Within r2SCAN+rVV10, an unsupported (100) nanosheet comprising 8 cationic layers of t-ZrO<sub>2</sub> (P42/nmc) (indexed with a = 3.6 Å, b = 3.6 Å, c = 5.2 Å, coverage of 5 H<sub>2</sub>O per 37 Å² on each surface) (remark: not checked against measurements; it may have no barrier to the lower form; only metastable) is found to have a total energy referenced to the bulk monoclinic (P21/c) crystal and isolated H<sub>2</sub>O molecules at T = 0 K of -169.5 meV per cation and an excess energy over the most stable geometry identified for the same slab of 4 meV per cation.